DFT results

Formula; Symmetry; Case; Method; E_strain [meV/atom]; Average in-plane normal stress (+ tensile, − compressive) [GPa]
CsPdO6Br; P312; +2.25% biaxial strain parallel to (11-20), zero out-of-plane strain; DFT-PBEsol; 5.806; 2.541
weberite Na2NiCrF7; -; -1.5% biaxial strain parallel to (001), zero out-of-plane strain; SevenNet-l3i5+D3(BJ) (machine-learned potential); 3.243; -2.853